r2SCAN+rVV10//PBE0-D3(BJ) predicts that the gas-phase reaction Cu4Cl4 → 4 CuCl (remark: not checked against measurements) has a ΔH_diss(298 K) of 848.0 kJ mol⁻¹.
PBE0-D3(BJ) gives the gas-phase reaction [Zr(NMe2)4]2 → 2 Zr(NMe2)4 (remark: not checked against measurements) an enthalpy of dissociation at 298 K of 73.4 kJ mol⁻¹ and a reaction entropy at 298 K and 1 bar of 282 J/(mol K).
ωB97M(2)//PBE0-D3(BJ) gives the gas-phase reaction [InF3]2 → 2 InF3 an enthalpy of dissociation at 298 K of 199.4 kJ mol⁻¹.
r2SCAN-D4//PBE0-D3(BJ) gives the gas-phase reaction [B(CF3)3]2 → 2 B(CF3)3 (remark: not checked against measurements; a species has a lower, rearranged form; the dimer is a loose pair) an enthalpy of dissociation at 298 K of 28.3 kJ mol⁻¹.
ωB97M(2)//PBE0-D3(BJ) gives the gas-phase reaction [Sb(OtBu)3]2 → 2 Sb(OtBu)3 (remark: not checked against measurements; the dimer is a loose pair) an enthalpy of dissociation at 298 K of 36.8 kJ mol⁻¹.
r2SCAN-D4//PBE0-D3(BJ) gives the gas-phase reaction [W(OEt)5]2 → 2 W(OEt)5 (remark: not checked against measurements; a ground state's spin is unsure) an enthalpy of dissociation at 298 K of 153.0 kJ mol⁻¹.
r2SCAN-D4//PBE0-D3(BJ) predicts that the gas-phase reaction [BMe2I]2 → 2 BMe2I (remark: not checked against measurements) has an enthalpy of dissociation at 298 K of 6.2 kJ mol⁻¹.
CCSD(T)//PBE0-D3(BJ) predicts that the gas-phase reaction [Cu(OiPr)]2 → 2 Cu(OiPr) (remark: not checked against measurements) has an enthalpy of dissociation at 298 K of 252.6 kJ mol⁻¹.
r2SCAN-D4//PBE0-D3(BJ) gives the gas-phase reaction [AlH2Cl]2 → 2 AlH2Cl (remark: not checked against measurements) an enthalpy of dissociation at 298 K of 134.5 kJ mol⁻¹.
ωB97M-V//PBE0-D3(BJ) gives the gas-phase reaction [Ga(OtBu)3]2 → 2 Ga(OtBu)3 (remark: not checked against measurements) an enthalpy of dissociation at 298 K of 211.8 kJ mol⁻¹, a reaction Gibbs energy, ΔrG, at T = 298 K and p = 1 bar of 145 kJ mol⁻¹, a reaction Gibbs energy, ΔrG, at T = 500 K and p = 1 bar of 100 kJ mol⁻¹ and a reaction Gibbs energy, ΔrG, at T = 700 K and p = 1 bar of 56 kJ mol⁻¹.
r2SCAN-D4//PBE0-D3(BJ) gives the gas-phase reaction [In(OH)]2 → 2 In(OH) (remark: not checked against measurements) an enthalpy of dissociation at 298 K of 158.6 kJ mol⁻¹.
ωB97M(2)//PBE0-D3(BJ) gives the gas-phase reaction Ti2I8 → 2 TiI4 (remark: not checked against measurements) a ΔH_diss(298 K) of 20.6 kJ mol⁻¹.
PBE0-D3(BJ) predicts that the gas-phase reaction [Zr(nPr)4]2 → 2 Zr(nPr)4 (remark: not checked against measurements) has an enthalpy of dissociation at 298 K of 63.9 kJ mol⁻¹ and a reaction entropy at 298 K and 1 bar of 247 J/(mol K).
PBE0-D3(BJ) gives the gas-phase reaction [GaH2(OtBu)]2 → 2 GaH2(OtBu) (remark: not checked against measurements) an enthalpy of dissociation at 298 K of 194.0 kJ mol⁻¹ and a reaction entropy at 298 K and 1 bar of 210 J/(mol K).
r2SCAN-D4//PBE0-D3(BJ) gives the gas-phase reaction [ScF3]2 → 2 ScF3 (remark: not checked against measurements) an enthalpy of dissociation at 298 K of 237.9 kJ mol⁻¹.
r2SCAN-D4//PBE0-D3(BJ) gives the gas-phase reaction [B(iPr)3]2 → 2 B(iPr)3 (remark: not checked against measurements; the dimer is a loose pair) an enthalpy of dissociation at 298 K of 12.8 kJ mol⁻¹.